Calculated properties

## lone Cr atom on a substrate-free pristine 1T-HfS2 single layer
RPBE on r²SCAN+rVV10 geometries results
remark: the same calculation in r2SCAN+rVV10 missed its lab check; may not be converged
energy relative to the free atom (at the transition state for passing through): 0.78 eV

## clean Rh(111) surface, etch step NF3(g) → 2 F (each on 2 Rh) + F (on 3 Rh) + N (on 3 Rh) (NF3 breaking its N-F bond), lateral cell area of 0.99 nm²
RPBE//r²SCAN+rVV10 results
remark: not checked against measurements; its electronic state is in doubt; r2SCAN+rVV10's magnetism here may be an artefact
activation barrier (from the adsorbed state): 0.04 eV
transition-state energy (relative to the separated reactants): 0.33 eV
reverse barrier: 5.17 eV
overall barrier (largest rise from any state to a later one): 0.33 eV